DFT results

Calculations on cubic Co3 O4 Sr1 (space group Pm-3m) with DFT-PBE yield a crystal density of 5.792 g/cm³, an average distance from each atom to its closest neighbor of 2.275 Å, a cell length a of 4.549 Å and a mean Co-site bond distance (CN = 6) of 2.275 Å. With DFT-PBE, we obtain for cubic BaSnO3 (space group Pm-3m) (-1.5% uniaxial strain along [001]) a crystal density of 6.944 g/cm³, an average distance from each atom to its closest neighbor of 2.253 Å, a smallest first-neighbour distance of tin of 2.061 Å, a maximum distance from Sn to its first-shell neighbors of 2.100 Å and an average strain perpendicular to the loading direction of 0.352 %. Experiment gives unstrained BaSnO3 (Pm-3m) a density of 7.24 g/cm³. With DFT (r2SCAN), we obtain for monoclinic Nb2 O10 Ta1 V1 (space group Cm) (under 2.5 GPa) a crystal density of 5.297 g/cm³, an average distance from each atom to its closest neighbor of 1.846 Å and a relative volume change of -2.570 %. Calculations on fluorite-type SiO2 (space group Fm-3m) with DFT (r2SCAN) yield a crystal density of 4.290 g/cm³, an average distance from each atom to its closest neighbor of 1.962 Å, a cell length a of 4.531 Å and a shortest interatomic distance involving Si of 1.962 Å. Experiment gives SiO2 (amorphous, fused quartz fiber) a density of 2.2 g/cm³. Calculations on orthorhombic Ag2 Au1 Ni3 Sn2 (space group Pmm2) with DFT-PBE yield a crystal density of 10.71 g/cm³, an average distance from each atom to its closest neighbor of 2.710 Å, a cell length a of 4.265 Å, a lattice parameter b of 4.269 Å, a c of 7.036 Å and a mean Au-site bond distance (CN = 12) of 2.845 Å. With DFT-PBEsol, we obtain for orthorhombic Ir1 Mo1 Pt1 W1 (space group Pmm2) a crystal density of 18.73 g/cm³, an average distance from each atom to its closest neighbor of 2.723 Å, a cell length a of 2.739 Å, a lattice parameter b of 4.436 Å, a c of 4.867 Å and a mean Pt-site bond distance (CN = 12) of 2.756 Å. With DFT-PBEsol, we obtain for cubic Cs2 F6 Pd1 (space group Fm-3m) a crystal density of 4.491 g/cm³, an average distance from each atom to its closest neighbor of 2.207 Å, a cell length a of 8.959 Å and a mean Cs-site bond distance (CN = 12) of 3.183 Å. As measured, it has a = 9 Å (cubic, X-ray powder diffraction). With DFT-PBE, we obtain for trigonal Hf1 N3 W1 Zr1 (space group P3m1) a crystal density of 12.16 g/cm³, an average distance from each atom to its closest neighbor of 2.225 Å, a cell length a of 3.185 Å, a c of 7.702 Å and a mean W-site bond distance (CN = 6) of 2.197 Å.